Calculated properties

Calculations on h-BN (P63/mmc) (started as P63/mmc) with r2SCAN meta-GGA (remark: doubtful: it includes the strain energy of another functional's geometry) yield a relative total energy (Fmm2 phase taken as zero) of 0.320 meV/atom.